Simulation summary

| Formula | Symmetry | Case | Method | Remark | Result | experimental value |
|---|---|---|---|---|---|---|
| Lu<sub>3</sub>ScS<sub>3</sub>O<sub>4</sub> | Amm2 | - | MACE-MPA-0+D3(BJ) (machine-learned potential) | - | cell volume per atom 15 Å³/atom | - |
| In<sub>4</sub>Al<sub>2</sub>NSbAs<sub>4</sub> | Pm | ε_[100] = +0.5%, uniaxial | DFT-LDA | - | energy relative to the unstrained structure 0.147 meV/atom; uniaxial stress (tension positive) 0.420 GPa | - |
| In<sub>6</sub>PAs<sub>5</sub> | P-4m2 | - | DFT-LDA | doubtful: it includes the strain energy of another functional's geometry | E<sub>f</sub> -0.2 eV per atom | - |
| B<sub>5</sub>P<sub>2</sub>AsBi<sub>2</sub> | C2 | - | PBE0 | - | cell volume per atom 15 Å³/atom | - |
| BeTe | F-43m | - | HSE06 hybrid DFT | - | computed VBM–CBM gap 2.7 eV | band gap 2.8 eV (indirect) |
| Cs<sub>2</sub>SnP<sub>2</sub> | Ibam | - | DFT (PBEsol) | - | cell volume per atom 36 Å³/atom | - |
| rocksalt GaP | Fm-3m | - | WC+SOC | - | DOS within ~0.2 eV of E<sub>F</sub> 0.535 states/eV per atom; average electron speed at the Fermi level 8.271 10⁵ m/s | - |
| ScZr3 | Pmm2 | - | LDA (VWN) | doubtful: the average over energy may be far from the value at the Fermi level itself, and can even change the other way | DOS within ~0.2 eV of E<sub>F</sub> 0.977 states/eV per atom; average electron speed at the Fermi level 2.457 10⁵ m/s | - |
| Al<sub>3</sub>P<sub>2</sub>As | P-4m2 | at 2 GPa | DFT (PBEsol) | - | lowest zone-centre optic mode frequency (negative when imaginary) 73.13 cm⁻¹; lattice thermal conductivity (κ<sub>xx</sub> + κ<sub>yy</sub> + κ<sub>zz</sub>)/3 at room temperature 34.16 W/m·K; κ<sub>L</sub> perpendicular to c at room temperature 39.92 W/m·K; c-axis component of the lattice thermal conductivity tensor at room temperature 22.65 W/m·K; mean κ<sub>lat</sub> of the monoisotopic crystal at room temperature 34.16 W/m·K | - |
| ZrTiCu | P4/nmm | - | r2SCAN meta-GGA | - | cell volume per atom 17 Å³/atom | - |
| AuS | C2/m | -0.75% biaxial strain in the (100) plane | HSE06+D3 | - | cell volume per atom 23 Å³/atom | - |
| ZrHfNbN<sub>3</sub> | P3m1 | (0001) plane strained biaxially by -2.25% | optPBE-vdW | - | DOS within ~0.2 eV of E<sub>F</sub> 0.355 states/eV per atom; average in-plane stress (σ<sub>xx</sub> + σ<sub>yy</sub>)/2 (tensile > 0) -10.11 GPa | - |
| LaAlCl6 | Fm-3m | - | GW (G₀W₀@HSE06) | doubtful: the k-points may have missed a band edge, or a crossing of bands | computed VBM–CBM gap 7.5 eV | - |
| Mo<sub>2</sub>RhCo | Pmmm | ε_[001] = +1.2%, uniaxial | DFT (PBEsol) | - | lowest zone-centre optic mode frequency (negative when imaginary) 129.0 cm⁻¹ | - |
| Pb<sub>2</sub>Cd<sub>2</sub>S<sub>3</sub>Te | Cm | ε_[010] = -0.8%, uniaxial | PET-MAD-S 1.6 (machine-learned potential) | - | lowest zone-centre optic mode frequency (negative when imaginary) 37.33 cm⁻¹ | - |
| Li<sub>2</sub>CdSnBr<sub>6</sub> | R3 | - | DFT (PBEsol) | - | θ<sub>D</sub> from elastic constants 165.4 K | - |
| V<sub>2</sub>MoO<sub>8</sub> | Cmm2 | ε_[010] = -2.25%, uniaxial | r2SCAN meta-GGA | - | energy relative to the unstrained structure 4.440 meV/atom; uniaxial stress (tension positive) -4.490 GPa | - |
| FeN4 | P-1 | -2% biaxial strain in the (001) plane | r2SCAN meta-GGA | - | DOS within ~0.2 eV of E<sub>F</sub> 0.177 states/eV per atom; highest spin moment of any atom 0.000 Bohr magnetons; energy relative to the unstrained structure 12.49 meV/atom; average in-plane stress (σ<sub>xx</sub> + σ<sub>yy</sub>)/2 (tensile > 0) -13.85 GPa | - |
| TaNbV3 | Cm | - | r2SCAN meta-GGA | - | minimum distance from Nb to its nearest neighbors 2.656 Å; longest Nb bond length in the first coordination shell 3.246 Å | - |
| CaInAsO | P6<sub>3</sub>mc | - | MS-PBEl | - | cell volume per atom 22 Å³/atom | - |
| CdHgBi<sub>2</sub>As<sub>2</sub> | Pm | - | DFT (PBEsol) | without LO-TO splitting | highest Γ-point phonon frequency 156 cm⁻¹ | - |
| MgCu<sub>2</sub>GeSe<sub>4</sub> | I-42m | ε_[001] = -3%, uniaxial | LDA+U | - | computed VBM–CBM gap 0.4 eV | - |
| HgCd3S2Se2 | R3m | - | optB86b-vdW | - | cell volume per atom 27 Å³/atom | - |
| WCoCu | Imm2 | cell parameters taken from WCoPt | r2SCAN meta-GGA | - | average nearest-neighbor distance ⟨d<sub>NN</sub>⟩ 2.629 Å; average Cu-site bond length (12 nearest neighbors) 2.691 Å | - |